Cu$_{2}$GaMnSe$_{4}$ in I$\bar{4}$, No. 82 / r2SCAN / ω$_{p}$ 2.31 eV / square root of the mean-square Fermi velocity 3.32 ×10⁵ m/s / electrical resistivity times electron MFP 35.0 ×10⁻¹⁶ Ω m² / spin polarisation of the current 100 %
Sc4PtZn2Ga in R-3m / r2SCAN / Sc–Pt nearest-neighbor distance 2.82 Å / Sc–Zn nearest-neighbor distance 2.84 Å / Sc–Ga nearest-neighbor distance 2.89 Å